Task: estimate the PBE+D3(BJ) result for a nanosheet of Bi4Te3S3 (remark: doubtful: it includes the strain energy of another functional's geometry).
Answer: alloy formation energy referenced to the corresponding Bi2Te3 and Bi2S3 sheets 40.34 meV per atom